formula & space group & functional & V/N [Å³/atom] \\
\hline
Y3HfO & Pm-3m & GGA-PBEsol & 21 \\